r2SCAN+rVV10 predicts that MoNSeO7 (space group P21/c) has a theoretical density of 3.49 g/cm³, a decomposition energy ΔEd (compound minus competing phases) of 27 meV/atom and an E_coh of 4.45 eV atom⁻¹. r2SCAN+DMFT at 600 K with a fixed double counting gives Al1 C1 Mn2 (space group #194) (double counting: fixed, bands: r2scan, kelvin: 600) a relative DMFT spectral weight of the magnetic ions at the poorer gap edge (taken as 0 for no gap or a gap set by a wide band) of 0.00 %. r2SCAN+rVV10 predicts that CuPt3CrS5 (space group P3m1) has an enthalpy of formation of -0.3 eV atom⁻¹. rev-vdW-DF2 gives SiTe2 (silicon ditelluride) (space group #72) a magnetic moment per atom of 0.0 μB per atom. r2SCAN+rVV10 predicts that P4 Ru3 (space group #15) has a theoretical density of 6.96 g/cm³, a decomposition energy ΔEd (compound minus competing phases) of 217 meV/atom, an E_coh of 5.35 eV atom⁻¹ and a density of states at the Fermi level of 0.32 per eV per atom. r2SCAN+rVV10 predicts that Ni2 Sb2 Se5 (space group #12) has a largest atom-resolved magnetic moment of 1.29 μ_B, a magnetisation μ0M of 0.00 T, an abs((N_↑ − N_↓)/(N_↑ + N_↓)) at EF of 0.00 % and an energy change from FM to the most stable non-FM ordering of -98 meV per magnetic atom. r²SCAN predicts that Al1 O5 Rh1 Zr1 (space group #55) has an enthalpy of formation of -2.5 eV atom⁻¹. r²SCAN gives O5 Sn2 Sr1 (space group #15) a theoretical density of 5.72 g/cm³, a decomposition energy ΔEd (compound minus competing phases) of 102 meV/atom and an E_coh of 4.97 eV atom⁻¹. r2SCAN+rVV10 gives ScSbN (space group P4mm) an average volume per atom of 18 Å³/atom. r2SCAN+rVV10 gives CuWF8 (space group C2/c) a calculated Eg^dir of 2.04 eV. r²SCAN gives TcMn2Fe (space group Pmmm) a magnetic moment per atom of 0.7 μB per atom. r²SCAN gives Ir1 O6 Sc2 Sr1 (space group #14) an enthalpy of formation of -2.8 eV atom⁻¹. r2SCAN+U gives Mg1 O3 V2 (space group #71) a theoretical density of 4.90 g/cm³ and a decomposition energy ΔEd (compound minus competing phases) of 9 meV/atom. r²SCAN gives a (120)-oriented surface of La3 Mg4 O21 Sb5 (space group #1) a surface energy per unit area of 1.4 J/m². derived from the RPA on formation and cohesion (on r2SCAN's orbitals) predicts that Ca1 O5 Sc3 (space group #63) has an E_form(RPA) normalised by the number of O atoms of -6.38 eV. HSE predicts that Al2VO4 (space group Imma) has a calculated bandgap of 2.5 eV.